Within transition-state theory on optB88-vdW//r²SCAN+rVV10, the reaction MoCl5 → MoCl4* + Cl* at a full inhibitor layer of acetylacetone (enol) (bound by Hacac + OH* → C5H7O2* + H2O; 2.5 per nm²) on model ruthenium native oxide, disordered RuO2 on Ru(0001), OH density 3.8 per nm² (1.57 nm² periodic slab, gas held at 10 Pa) (remark: not checked against measurements; its electronic state is in doubt; one patch of a glass that a learned potential made; the product can fall back, so it assumes a further step that takes 1 s; with estimated vibrations) is found to have a log10 of the site-normalized net reaction rate in s⁻¹ at 250 °C, with competing channels neglected of 3.7, a log10 of the site-normalized net reaction rate in s⁻¹ at 400 °C, with competing channels neglected of 1.6 and a log10 of the site-normalized net reaction rate in s⁻¹ at 550 °C, with competing channels neglected of -1.3.
Within transition-state theory on rev-vdW-DF2//r²SCAN+rVV10, the reaction C3H9Si* → CH3* + C2H6Si* at a full inhibitor layer of chlorotrimethylsilane (bound by SiMe3Cl → SiC3H9* + Cl*; 2.0 per nm²) on bare W(110) (1.48 nm² cell) (remark: r2SCAN+rVV10 missed its lab check on layers' densities and losses; faster ways of decomposing weren't searched; the product can fall back, so it assumes a further step that takes 1 s; the products may lie far above their lowest places; with estimated vibrations) is found to have a log10 of the site-normalized net reaction rate in s⁻¹ at 150 °C, with competing channels neglected of -5.3, a log10 of the site-normalized net reaction rate in s⁻¹ at 250 °C, with competing channels neglected of -4.3, a log10 of the site-normalized net reaction rate in s⁻¹ at 350 °C, with competing channels neglected of -3.7 and a log10 of the site-normalized net reaction rate in s⁻¹ at 450 °C, with competing channels neglected of -3.2.
Mo(CO)6 adsorbed on a full inhibitor layer of pyrrole (bound by pyrrole → C4H4N* + ½ H2; 3.9 per nm²) on clean TiN (100) facet (A = 1.78 nm² per cell) was studied in r²SCAN+rVV10 (remark: the inhibitors move aside, over an unknown barrier), where its closest approach of the molecule's O to any surface Ti atom equals 2.26 Å, its Δz of the precursor's Mo from the undisturbed layer's top heavy atom, positive above it equals 0.4 Å and its total Bader charge of the adsorbed molecule equals -0.11 e.
Within r²SCAN+rVV10, the reaction [C5H14NSi]* + Hf(NMe2)4 → NMe2* + [C5H14NSi]Hf(NMe2)3* (Hf(NMe2)4 = tetrakis(dimethylamido)hafnium) at a full inhibitor layer of (dimethylamino)trimethylsilane (bound by SiMe3(NMe2) → SiC5H14N* + ½ H2; 2.2 per nm²) on bare ruthenium(10-10) (A = 0.92 nm² per cell) (remark: not checked against measurements; a structure isn't fully relaxed; crowded by its periodic images; from a constrained structure, not a true saddle; its electronic state is in doubt; r2SCAN+rVV10's magnetism here may be an artefact) is found to have a transition-state energy relative to the adsorbed state of 3.55 eV.
Within ωB97M-V//r²SCAN+rVV10, tetrakis(dimethylamido)hafnium adsorbed on a full inhibitor layer of (3-aminopropyl)triethoxysilane (bound by APTES + H* → SiC7H18NO2* + C2H6O; 1.7 per nm²), less one molecule per cell, on amorphous HfO2 with 6.7 OH/nm² (A = 1.19 nm² per cell) (remark: not checked against measurements; one patch of a glass that a learned potential made; the reference layer relaxed to a lower form) is found to have an E_ads of the molecule (negative = bound) of -1.58 eV.
Within transition-state theory on r²SCAN+rVV10, the reaction MoCl5 → MoCl4* + Cl* at a full inhibitor layer of CF3C2H4SH (bound by CF3C2H4SH → C3H4SF3* + ½ H2; 5.9 per nm²) on bare molybdenum(110) (1.54 nm² periodic slab, gas held at 10 Pa) (remark: not checked against measurements; from a constrained structure, not a true saddle; the final products' energy is unknown; the top may be a constrained point on the way into the layer; with estimated vibrations) is found to have a log10 of the site-normalized net reaction rate in s⁻¹ at 250 °C, with competing channels neglected of -43.9, a log10 of the site-normalized net reaction rate in s⁻¹ at 400 °C, with competing channels neglected of -34.4 and a log10 of the site-normalized net reaction rate in s⁻¹ at 550 °C, with competing channels neglected of -28.2.
The reaction TiI4 → TiI3* + I* at a full inhibitor layer of butanethiol (bound by BuSH → C4H9S* + ½ H2; 6.1 per nm²), less one molecule per cell, on bare copper(111) (1.48 nm² periodic slab, gas held at 10 Pa) was studied in transition-state theory on rev-vdW-DF2//r²SCAN+rVV10 (remark: not checked against measurements; an inhibitor lifts off the surface, over an unknown barrier; from a constrained structure, not a true saddle; includes a rearrangement of the surface; other bonds change too; the inhibitors move aside, over an unknown barrier; the product can fall back, so it assumes a further step that takes 1 s; the top may be a constrained point on the way into the layer; with estimated vibrations), where its log10 of the site-normalized net reaction rate in s⁻¹ at 250 °C, with competing channels neglected equals -14.1, its log10 of the site-normalized net reaction rate in s⁻¹ at 400 °C, with competing channels neglected equals -13.3 and its log10 of the site-normalized net reaction rate in s⁻¹ at 550 °C, with competing channels neglected equals -13.2.
Within transition-state theory on optB88-vdW//r²SCAN+rVV10, the reaction BuSH → SBu* + H* (by S-H scission, on the surface's metal atoms; BuSH = butanethiol) on bare cubic TaN(100), distorted (1.54 nm² cell, gas at 10 Pa) (remark: r2SCAN+rVV10 missed its lab check on sticking probabilities; a structure isn't fully relaxed; its electronic state is in doubt; the ideal slab's distortion is peculiar to this cell) is found to have a log10 of the site-normalized net reaction rate in s⁻¹ at 150 °C, with competing channels neglected of 4.4, a log10 of the site-normalized net reaction rate in s⁻¹ at 250 °C, with competing channels neglected of 4.4, a log10 of the site-normalized net reaction rate in s⁻¹ at 350 °C, with competing channels neglected of 4.3 and a log10 of the site-normalized net reaction rate in s⁻¹ at 450 °C, with competing channels neglected of 4.3.
Within ωB97M-V//r²SCAN+rVV10, the reaction O-[C3H9Si]* + Co(iPr-amd)2 → O-Co(iPr-amd)* + [C3H9Si]iPr-amd (Co(iPr-amd)2 = bis(N,N'-diisopropylacetamidinato)cobalt) at a full inhibitor layer of (dimethylamino)trimethylsilane (bound by SiMe3(NMe2) + H* → SiC3H9* + C2H7N; 2.8 per nm²), less one molecule per cell, on amorphous SiO2 with 4.1 OH per nm² (1.45 nm² cell) (remark: not checked against measurements; a higher saddle may lie on the way; an unconfirmed saddle; one patch of a glass that a learned potential made; the slab has a lower form) is found to have a transition-state level, with the zero of energy at the separated reactants of 2.07 eV and a transition-state energy relative to the adsorbed state of 3.00 eV.
Within optB88-vdW//r²SCAN+rVV10, the reaction GaCl3 → GaCl2* + Cl* at a full inhibitor layer of aniline (bound by aniline + OH* → C6H6N* + H2O; 4.5 per nm²), less one molecule per cell, on amorphous Al2O3 with 7.2 OH/nm² (A = 1.11 nm² per cell) (remark: not checked against measurements; one patch of a glass that a learned potential made; the slab has a lower form; the top may be a constrained point on the way into the layer) is found to have a transition-state level, with the zero of energy at the separated reactants of -0.99 eV and a ΔETS, inhibited minus uninhibited surface, each at its best site of 0.65 eV.
Within transition-state theory on ωB97M-V//r²SCAN+rVV10, tricarbonyl(trimethylenemethane)ruthenium adsorbed on Si(100)-(2×1), with one OH and one H on each dimer, and every OH on the same side of the row (1.18 nm² cell, gas at 10 Pa) (remark: not checked against measurements) is found to have a log₁₀ of the equilibrium fractional surface coverage of the undissociated molecule at 250 °C, reactions excluded of -8.4.
Within r²SCAN+rVV10, the reaction [C8H18O3P]* + Mo(CO)6 → [C8H18O3P]Mo(CO)5* + CO at a full inhibitor layer of octylphosphonic acid (bound by OctPO3H2 + NH2* → PC8H18O3* + NH3; 4.3 per nm²), less one molecule per cell, on a-Si3N4 with 4.3 NH2/nm² and 4.3 NH/nm² (A = 1.16 nm² per cell) (remark: not checked against measurements; its edge-sharing tetrahedra may be unusually reactive; one patch of a glass that a learned potential made; the reference layer relaxed to a lower form; the slab has a lower form) is found to have a transition-state level, with the zero of energy at the separated reactants of 1.40 eV, a transition-state energy relative to the adsorbed state of 1.89 eV, a ΔE, separated reactants → adsorbed products of 0.63 eV and a reaction energy from the separated reactants to the separated products of 0.64 eV.
Within r²SCAN+rVV10, the reaction O-[C3H9Si]* + Ru(EtCp)2 → O-Ru(EtCp)* + [C3H9Si]EtCp (Ru(EtCp)2 = bis(ethylcyclopentadienyl)ruthenium) at a full inhibitor layer of (dimethylamino)trimethylsilane (bound by SiMe3(NMe2) + H* → SiC3H9* + C2H7N; 2.8 per nm²), less one molecule per cell, on hydroxylated (0001) surface of wurtzite ZnO with 5.6 bridging OH groups per nm² (A = 1.44 nm² per cell) (remark: not checked against measurements; from a constrained structure, not a true saddle; the polar slab has an unscreened field) is found to have a transition-state level, with the zero of energy at the separated reactants of 4.03 eV and a transition-state energy relative to the adsorbed state of 5.07 eV.
Within rev-vdW-DF2//r²SCAN+rVV10, the reaction O-H* + Ru(PhEt)(Et-chd) → O-Ru(Et-chd)(PhEt·H)* (Ru(PhEt)(Et-chd) = (1-ethyl-1,4-cyclohexadiene)(ethylbenzene)ruthenium) on amorphous Si2N2O (1.7 NH2/nm², 3.4 OH/nm², 3.4 NH/nm²) (A = 1.18 nm² per cell) (remark: not checked against measurements; its edge-sharing tetrahedra may be unusually reactive; one patch of a glass that a learned potential made; the slab has a lower form) is found to have a reaction energy to the adsorbed products relative to the separated reactants (annealed surface) of 0.21 eV.